Computed values

compound	case	method	remark	W 4f7/2 BE (vs. E_F, one-point calibration to experiment) [eV]	W 4f7/2 core-level shift with respect to the substrate line [eV]	W 4f7/2 CLS in the initial-state approximation, relative to the substrate peak [eV]	final-state component of the W 4f7/2 CLS (referenced to the substrate line) [eV]
bare W(110)	surface W atom (bonded to 10 W, and to 3 C of the adsorbate; 0.1 Å above the adsorbate-free surface's top heavy atom) beside intact adsorbed (benzene)(1,3-cyclohexadiene)ruthenium, coverage 0.88 per nm²	r2SCAN ΔSCF on r2SCAN+rVV10 geometries	its lab check passed, but had no case like this; partly dissociated, with a bond stretched by over 18%	31.29	-0.10	0.00	-0.10